Computed values

compound	space group	method	result	expt.
tetragonal TiBe₁₂	-	AM05	isotropic shear modulus 140 GPa; isotropic Young's modulus 307 GPa; isotropic Poisson's ratio 0.0993; elastic constant C11 361 GPa; elastic constant C12 -2.8 GPa; elastic constant C13 30.6 GPa	shear modulus 128 GPa (D2b), Young's modulus 282 GPa (D2b), Poisson's ratio 0.099 (D2b)
cubic BAs	#216	HSE	highest phonon at Γ with LO-TO splitting 721 cm⁻¹; LO phonon at Γ 721 cm⁻¹	zone-centre LO phonon 714 cm⁻¹ (zinc blende, Raman scattering)